DFT results

Crystal, Space group, System, Method, Result
MgSiO3, No. 161, "neutral silicon vacancy, 40-atom cell, from the pure elements", DFT-r2SCAN, E_form 13.86 eV
cubic TaC, -, "(001) face, 11.1 Å film", MS2, density of states within about 0.2 eV of the Fermi energy 0.314 states/eV per atom
TaNbW2S8, -, two-dimensional structure, DFT-PBEsol, mean nearest-neighbour (NN) spacing 2.413 angstrom; distance between the outermost atomic planes 3.129 angstrom; lattice constant a 6.463 angstrom; b-axis lattice constant 11.21 angstrom; avg. distance from Nb to its 6 NNs 2.447 angstrom; avg. distance from Ta to its 6 NNs 2.442 angstrom
NiTiCl6, No. 146, -, rev-vdW-DF2, lattice constant a 5.980 angstrom; unit cell dimension c 17.10 angstrom; density 3.004 g cm⁻³; mean nearest-neighbour (NN) spacing 2.354 angstrom; average interlayer distance d 5.699 angstrom